Calculated properties

tetragonal NiAs2O4 [P42/mbc, #135] by r2SCAN+U => computed Kane energy EP of the lowest direct interband transition 0.00 eV, computed optical absorption edge minus bandgap 0.37 eV, birefringence at 589 nm 0.108, n at 589 nm 2.16
La2Ga2Se [R-3m] by r2SCAN => electron–phonon coupling constant times mean square phonon energy 72.4 meV², α²F-weighted log-average phonon energy from r2SCAN, including any correction for SOC 14.3 meV
kesterite-type Ag2ZnGeS4 by G0W0@r2SCAN (with r2SCAN's spin-orbit coupling added) => computed minimum direct gap minus fundamental gap from G0W0 with spin-orbit coupling 0.00 eV
B2O3-I by HSE06 => computed E_gap 8.46 eV [experimental value: band gap = 9.0 eV (α, hexagonal)]
ZrTi3As4 [P3m1] by PBEsol with the coupling to phonons => Sommerfeld constant γ 9.03 mJ/(mol K²)
tetragonal magnesium zinc tin arsenide (MgZnSn2As4) [I-4, #82], (0 0 1) surface plane by r2SCAN+rVV10 => surface energy σ 0.87 J/m2
triclinic lutetium hafnium oxide (Lu4Hf3O12) [P-1, #2], temperature: 300, mass of: Lu, mass: 45.0 by Boltzmann equation in the hybrid HSE06, with Lu's mass set to 45 => relative coherence contribution to the lattice thermal conductivity at room temperature (BTE, HSE06, mass of one element modified) 26.63 %, HSE06-BTE ratio of four-phonon to total scattering for heat-conducting modes at room temperature, with the mass of one atomic species altered 14.6 %, κL-weighted median phonon MFP at room temperature (HSE06 BTE, one element's atomic mass modified) 32.6 nm, a-axis lattice thermal conductivity at room temperature (BTE, HSE06, atomic mass of one element modified) 2.89 W m⁻¹ K⁻¹, BTE-calculated LTC along the b axis at room temperature using the HSE06 hybrid functional with one element assigned a different mass 2.55 W m⁻¹ K⁻¹, HSE06 phonon thermal conductivity in the c direction at room temperature from the Boltzmann transport equation with the mass of one atomic species changed 2.17 W m⁻¹ K⁻¹
BiRu2O7 [I212121] by r2SCAN => formation energy per atom -0.98 eV/atom
Th3OsPt2 [Pnma] by r2SCAN => computed E_gap 0.00 eV
orthorhombic barium yttrium copper sulfide (BaYCuS3) [Cmcm, #63] by HSE06 => computed smallest direct gap 2.37 eV
cubic KMgBO3 [P213, #198] by a photodiode's simulation (drift-diffusion, with HSE06's gap and AMSET on r2SCAN's bands) => PD bandwidth 0.24 GHz, η × f_3dB 0.01 GHz, photodiode saturation current density 45.9 A/cm², QE at 193 nm 2 %
Ag2InGaTe4 [I-4] by r2SCAN's bands fitted to HSE06's (with spin-orbit coupling) => SOC-included HSE06 gap of the input bands 1.07 eV
monoclinic Mg2Ge3O8 [C2/m, #12] by G0W0 with the Bethe-Salpeter equation (from r2SCAN) => lowest direct exciton energy (G0W0+BSE) 6.23 eV, computed binding energy of the exciton associated with the optical gap 0.45 eV
tetragonal intermetallic ScZrPb [P4/nmm, #129] by r2SCAN => computed E_gap 0.00 eV
wurtz-stannite Cu2CdSiS4 by HSE06 => optical birefringence at a wavelength of 248 nm based on the HSE06 electronic structure 0.144, real part of the complex refractive index at 248 nm from HSE06 bands 3.06
A-site-ordered perovskite SmCu3Fe4O12 by r2SCAN+U => mass density 6.23 g/cm3, E_compound − E_competing phases 28 meV/atom
rhombohedral lithium yttrium arsenide (Li4YAs2) [R-3m, #166] by PBEsol => magnetization M 0.00 Bohr magnetons per atom
WMo2O6 [P42/mnm] by HSE06, on the structure from r2SCANh => ion-clamped dielectric constant from the HSE06 hybrid functional 8.70
(0 0 1)-oriented monoclinic CaGeSe2 surface [Pm, #6] by r2SCAN+rVV10 (remark: may be polar) => surface energy σ 0.57 J/m2
trigonal ordered ScMg0.5Zn1.5 [P-3m1, #164] by r2SCAN => magnetization M 0.00 Bohr magnetons per atom
cubic intermetallic MoZn7 [Fm-3m, #225] by phonons alone in r2SCAN, at 300 K => electronic mean free path ℓ at room temperature from r²SCAN, with any spin–orbit coupling correction included 11.1 nm, r2SCAN electron-phonon resistivity at room temperature, SOC-corrected where applicable 17.24 uOhm cm
(1 0 0)-oriented monoclinic Sr3Ge2O7 surface [P21/c, #14] by r2SCAN+rVV10 => surface energy σ 1.02 J/m2
orthorhombic lanthanum gallium telluride (La3GaTe6) [Cmc21, #36] by r2SCAN+rVV10 => r2SCAN Boltzmann-transport lattice thermal conductivity κl along the best-conducting direction at room temperature 1.62 W m⁻¹ K⁻¹
tetragonal silver gallium sulfide (AgGa5S8) [P-42m, #111] by an optimally tuned hybrid (PBE-based) => tuned short-range Fock exchange fraction α 30.0 %, spread Ω of the Wannier function used in the optimal tuning 2.03 Å²
tetragonal LaCuOTe [P4/nmm, #129] by r2SCAN+rVV10 => average volume per atom 20.1 Å³ per atom
BiSb [R3m], (01-15) surface by r2SCAN+D4 => surface energy σ 0.42 J/m2
cubic cadmium beryllium telluride (CdBe3Te4) [P-43m, #215] by HSE06 => computed smallest direct gap 2.65 eV
(0 0 1)-oriented tetragonal intermetallic Sc3MgIr2 surface [P4/mmm, #123] by r2SCAN => surface energy σ 1.02 J/m2
hexagonal calcium gallium nitride (Ca3GaN3) [P63/m, #176] by HSE06 => highest principal lattice thermal conductivity at room temperature from the Peierls–Boltzmann equation with the HSE06 hybrid functional 8.42 W m⁻¹ K⁻¹
(1 1 0)-oriented tetragonal intermetallic BaAu4Al4 surface [I4/m, #87] by r2SCAN => vacuum work function 2.65 eV
rhombohedral palladium selenide (Pd3Se2) [R32, #155] by r2SCAN+rVV10, from the optical spectrum => conduction-electron plasma energy 3.48 eV
rhombohedral nickel ruthenium fluoride (NiRuF6) [R-3, #148] by r2SCAN+U+rVV10 => formation energy per atom -2.10 eV/atom